At the DFT-r2SCAN level, monoclinic InPt₂SbSe₂ (space group P2₁) shows a magnetic moment of 0.00 Bohr magnetons per atom.

According to DFT-HSE06, rhombohedral WAl₆O₁₂ (space group R-3) has a magnetic moment of 0.00 Bohr magnetons per atom.

At the DFT-r2SCAN level, CsHo2Te3 (space group P-3m1) (remark: 4f moments left out) shows a magnetic moment of 0.00 Bohr magnetons per atom.

According to DFT-r2SCAN, rhombohedral PtRh (space group R-3m) has a magnetic moment of 0.00 Bohr magnetons per atom.

According to r2SCAN+rVV10, tetragonal SnAl₄Sb₂Te (space group I-4) has a magnetic moment of 0.00 Bohr magnetons per atom.

According to r2SCAN+rVV10, tetragonal BiLiTe₂ (space group I4₁/amd) has a magnetic moment of 0.00 Bohr magnetons per atom.

According to r2SCAN+D4, orthorhombic HfO₄Se (space group Pnma) has a magnetic moment of 0.00 Bohr magnetons per atom.

At the DFT-r2SCAN level, cubic Zr₂₄CrAl₃N₃₂ (space group Pm-3m) (remark: the magnetic order is undecided) shows a magnetic moment of 0.05 Bohr magnetons per atom.

According to DFT-r2SCAN, orthorhombic beryllium silicate (Be₂SiO₄) (space group Pnma) has a magnetic moment of 0.00 Bohr magnetons per atom.

At the DFT-r2SCAN level, tetragonal Ba₂CsSiO₄F (space group I4/mcm) shows a magnetic moment of 0.00 Bohr magnetons per atom.

At the DFT-r2SCAN level, BiF3 (space group R-3c) shows a magnetic moment of 0.00 Bohr magnetons per atom.

According to DFT-r2SCAN, hexagonal PtPd₄Li₅ (space group P-6m2) has a magnetic moment of 0.00 Bohr magnetons per atom.

According to r2SCAN+rVV10, orthorhombic InHgAgS₃ (space group C222₁) has a magnetic moment of 0.00 Bohr magnetons per atom.

At the DFT-r2SCAN level, orthorhombic Ti₂Cs₃O₂Br₇ (space group Cmcm) shows a magnetic moment of 0.00 Bohr magnetons per atom.

At the DFT-r2SCAN level, cubic WCs₃O₃N (space group P2₁3) shows a magnetic moment of 0.00 Bohr magnetons per atom.

At the DFT-r2SCAN level, Sc9Ti4N14 (space group P-1) shows a magnetic moment of 0.00 Bohr magnetons per atom.